We ran r2SCAN on the point defect Mo_Pt in fluorite-type PtAl₂ (1 in 16) and found that its average DOS within approximately ±0.4 eV of the Fermi level is 0.383 states/eV per atom.

When AgSn₂InTe₄ (space group P2/m) is calculated with v2-sregTM, the average DOS within approximately ±0.4 eV of the Fermi level is 0.367 states/eV per atom.

We ran HSE06+D3(BJ) on NbW3S5Se3 (space group P3m1) and found that its average DOS within approximately ±0.4 eV of the Fermi level is 0.155 states/eV per atom.

When Ta substituting for Sc in YScCu2Ga2 (space group P-3m1) (1 in 6) is calculated with r2SCAN, the average DOS within approximately ±0.4 eV of the Fermi level is 0.505 states/eV per atom.